| Formula | Space group | Functional | Remark | Formation energy from the elements [eV atom⁻¹] |
|---|---|---|---|---|
| ordered Na0.75Li0.25S | P-6m2, No. 187 | PBE+D3(BJ) | doubtful: it includes the strain energy of another functional's geometry | -0.98 |